DFT results

DFT-r2SCAN predicts that interstitial S at an asymmetric Σ75 (3 -4 0)/(2 -11 10) GB in fcc Cu, 52.2° (site at rank 1 of 62 in descending stability according to a machine-learned interatomic potential, solute atoms per area 1.04 nm⁻²) (remark: the solute changed the boundary's structure) has a shortest S-Cu contact of 2.26 Å, a q_Bader(S solute) of -0.80 e and a Voronoi cell volume of the S solute of 11.6 Å3.